Computed values

MgNb4Se8 (space group C2/m) by r2SCAN → electron occupation of the 4d subshell per niobium atom 4.0, occupied Nb 4d band center relative to the Fermi level -2.72 eV, electron occupation of the 4p subshell per selenium atom 4.5, occupied Se 4p band center relative to the Fermi level -3.10 eV
La5Sb4As (space group I4/mmm) by r2SCAN+rVV10 → electron occupation of the 5d subshell per lanthanum atom 1.9, electron occupation of the 4f subshell per lanthanum atom 0.2, occupied La 4f band center relative to the Fermi level -1.17 eV, electron occupation of the 5s subshell per antimony atom 1.5, occupied Sb 5s band center relative to the Fermi level -8.42 eV, electron occupation of the 5p subshell per antimony atom 3.8
Ti4SnN2Se (space group P-6m2) by r2SCAN → electron occupation of the 3d subshell per titanium atom 2.8, occupied Ti 3d band center relative to the Fermi level -2.77 eV, electron occupation of the 5s subshell per tin atom 1.5, occupied Sn 5s band center relative to the Fermi level -7.83 eV, electron occupation of the 5p subshell per tin atom 2.9, occupied Sn 5p band center relative to the Fermi level -3.54 eV
MnFe3Co8Ga4 (space group R-3m) by r2SCAN → electron occupation of the 4s subshell per gallium atom 1.2, occupied Ga 4s band center relative to the Fermi level -7.66 eV, electron occupation of the 4p subshell per gallium atom 2.8, occupied Ga 4p band center relative to the Fermi level -3.90 eV
thallium selenite (space group C2/m) by r2SCAN+rVV10 → electron occupation of the 6s subshell per thallium atom 1.7, mean energy of the filled thallium 6s states measured from the valence band edge -3.43 eV, electron occupation of the 6p subshell per thallium atom 0.8, mean energy of the filled thallium 6p states measured from the valence band edge -3.23 eV, electron occupation of the 4p subshell per selenium atom 2.2, mean energy of the filled selenium 4p states measured from the valence band edge -5.25 eV
C13H19NO6 (space group P21) by r2SCAN+rVV10 → electron occupation of the 2p subshell per carbon atom 2.7, mean energy of the filled carbon 2p states measured from the valence band edge -4.66 eV, electron occupation of the 1s subshell per hydrogen atom 0.7, mean energy of the filled hydrogen 1s states measured from the valence band edge -4.82 eV, electron occupation of the 2p subshell per oxygen atom 4.5, mean energy of the filled oxygen 2p states measured from the valence band edge -3.35 eV
NaAc2InTe4 (space group P2/m) by r2SCAN+rVV10 → electron occupation of the 5s subshell per tellurium atom 1.7, mean energy of the filled tellurium 5s states measured from the valence band edge -10.85 eV, electron occupation of the 5p subshell per tellurium atom 4.6, mean energy of the filled tellurium 5p states measured from the valence band edge -2.47 eV
Ba3Cu6Ga5 (space group Immm) by r2SCAN → electron occupation of the 5p subshell per barium atom 5.9, occupied Ba 5p band center relative to the Fermi level -13.68 eV, electron occupation of the 3d subshell per copper atom 9.7, occupied Cu 3d band center relative to the Fermi level -3.14 eV, electron occupation of the 4s subshell per gallium atom 1.5, occupied Ga 4s band center relative to the Fermi level -5.97 eV
C8H10Cl2O4Pb2 (space group P21/c) by r2SCAN+rVV10 → electron occupation of the 6s subshell per lead atom 2.0, mean energy of the filled lead 6s states measured from the valence band edge -5.44 eV, electron occupation of the 6p subshell per lead atom 0.9, mean energy of the filled lead 6p states measured from the valence band edge -3.17 eV, electron occupation of the 1s subshell per hydrogen atom 0.7, mean energy of the filled hydrogen 1s states measured from the valence band edge -4.30 eV
AgScSnSeS2 (space group Cmcm) by r2SCAN → electron occupation of the 4p subshell per selenium atom 4.6, mean energy of the filled selenium 4p states measured from the valence band edge -3.23 eV, electron occupation of the 3p subshell per sulfur atom 4.8, mean energy of the filled sulfur 3p states measured from the valence band edge -2.40 eV
Ca2Zn4Ga3Sn (space group P-4m2) by r2SCAN → electron occupation of the 5s subshell per tin atom 1.5, occupied Sn 5s band center relative to the Fermi level -7.61 eV, electron occupation of the 5p subshell per tin atom 3.3, occupied Sn 5p band center relative to the Fermi level -3.42 eV
LaGaBi2 (space group P4/mmm) by r2SCAN+rVV10 → electron occupation of the 6s subshell per bismuth atom 1.7, occupied Bi 6s band center relative to the Fermi level -11.02 eV, electron occupation of the 6p subshell per bismuth atom 3.1, occupied Bi 6p band center relative to the Fermi level -2.76 eV
V3CoN (space group Cmcm) by r2SCAN → electron occupation of the 3d subshell per vanadium atom 3.8, occupied V 3d band center relative to the Fermi level -2.29 eV, electron occupation of the 3d subshell per cobalt atom 7.7, occupied Co 3d band center relative to the Fermi level -2.63 eV, electron occupation of the 2p subshell per nitrogen atom 4.1, occupied N 2p band center relative to the Fermi level -6.39 eV
La5Sn2Ge2 (space group Cmce) by r2SCAN → electron occupation of the 5d subshell per lanthanum atom 2.0, occupied La 5d band center relative to the Fermi level -1.80 eV, electron occupation of the 4f subshell per lanthanum atom 0.1, occupied La 4f band center relative to the Fermi level -1.18 eV, electron occupation of the 5s subshell per tin atom 1.4, occupied Sn 5s band center relative to the Fermi level -6.82 eV
CrCoP (space group P-62m) by r2SCAN → electron occupation of the 3d subshell per chromium atom 5.1, occupied Cr 3d band center relative to the Fermi level -2.57 eV, electron occupation of the 3d subshell per cobalt atom 7.9, occupied Co 3d band center relative to the Fermi level -2.41 eV, electron occupation of the 3p subshell per phosphorus atom 3.8, occupied P 3p band center relative to the Fermi level -5.62 eV
Ca2Sc2Sb2P (space group I4/mmm) by r2SCAN+rVV10 → electron occupation of the 3p subshell per phosphorus atom 4.2, occupied P 3p band center relative to the Fermi level -3.96 eV